Task: estimate the r2SCAN meta-GGA result for Al1 Ir2 Mg3 Y3 in P-62m.
Answer: hyperbolic bandwidth 0.00 eV and mean ε2 over 800–2500 nm (interband only, no Drude term) 40

Task: estimate the r2SCAN meta-GGA result for C2 Nb4 Sn1 Te1 in P-6m2.
Answer: hyperbolic bandwidth 0.00 eV and mean ε2 over 800–2500 nm (interband only, no Drude term) 38

Task: estimate the r2SCAN meta-GGA result for Cu1 Ge1 Sr1 in I4₁md.
Answer: hyperbolic bandwidth 0.00 eV and mean ε2 over 800–2500 nm (interband only, no Drude term) 18

Task: estimate the r2SCAN meta-GGA result for Sr2Ni2In in C2/c.
Answer: hyperbolic bandwidth 0.00 eV and mean ε2 over 800–2500 nm (interband only, no Drude term) 38